We ran r2SCAN meta-GGA on Mg₂Si₂P₃Bi in C2, monoclinic (remark: doubtful) and found that its direction-averaged optical dielectric constant is 9.554 and its long-wavelength index of refraction (isotropic average) is 3.091. When Na₂TlNbO₄ in I-42m, tetragonal (under biaxial strain of -1% in the (001) plane) is calculated with GGA-PBEsol, the direction-averaged optical dielectric constant is 3.921, the long-wavelength index of refraction (isotropic average) is 1.980 and the extraordinary minus ordinary refractive index is -0.043.